According to SevenNet-l3i5 (machine-learned potential), tetragonal ScGaO$_3$ (I4/mcm, #140) (remark: without LO-TO splitting) has an ω$_{max}$(Γ) of 818 cm^-1.

At the PET-MAD-S 1.6 (machine-learned potential) level, monoclinic K$_4$LiInF$_8$ (C2/m, #12) (remark: without LO-TO splitting) shows an ω$_{max}$(Γ) of 579 cm^-1.